{"compound": "hydroxylated monoclinic ZrO2(-111), with 4.5 bridging OH per nm²", "system": "Zr atom (in C9H17N2Zr; bonded to 2 N and 5 C, and to 2 O of the surface) of the adsorbed product of the step O-H* + ZrCp(NMe2)3 → O-Zr(C5H5)(NMe2)2* + HNMe2, coverage 0.75 per nm²", "method": "r2SCAN+rVV10", "remark": "the product may have lower forms", "shortest bond length Zr-N [Å]": 2.24, "longest bond length Zr-N [Å]": 2.27, "shortest bond length Zr-C [Å]": 2.60, "longest bond length Zr-C [Å]": 2.63, "shortest bond length Zr-O (to the surface) [Å]": 1.93, "longest bond length Zr-O (to the surface) [Å]": 2.21}
{"compound": "Ru(0001), with a quarter layer of O in hcp hollows (2×2)", "system": "Zr atom (bonded to 4 N, and to O and Ru of the surface) of intact adsorbed Zr(NMe2)4, coverage 0.99 per nm²", "method": "r2SCAN+rVV10", "shortest bond length Zr-N [Å]": 2.06, "longest bond length Zr-N [Å]": 2.42, "bond length Zr-O (to the surface) [Å]": 2.22, "bond length Zr-Ru (to the surface) [Å]": 2.83, "height above the adsorbate-free surface's top heavy atom [Å]": 1.6}